DFT results

Within DFT-HSE06, Mg2C (P-3m1) is found to have a computed band gap of 0.00 eV.
A sheet of MnS2 (R-3m) (3 layers) was studied in DFT-HSE06, where its net magnetic moment equals 1.00 μB/atom.
tetragonal YCuBC (P4/nmm) was studied in DFT-PBEsol (remark: without LO-TO splitting), where its highest zone-center phonon frequency equals 1224 cm-1.
Within HSE12, triclinic Li2CdSiSeS2Te (P1) (remark: doubtful: it includes the strain energy of another functional's geometry) is found to have an energy of mixing from Li2CdSiSe3Te and Li2CdSiS3Te in the Cm structure of -2.262 meV/atom.